vanadium aluminum carbide V2AlC [P6_3/mmc], tin diffusion via vacancies, on Al's site, paired with a vacancy of Al | r²SCAN | magnetic moment of Sn (in the lowest state) 0 μB | relaxation volume (in the lowest state) 3.9 Å³ | shortest Sn-V distance (in the lowest state) 2.69 Å | shortest Sn-Al distance (in the lowest state) 2.86 Å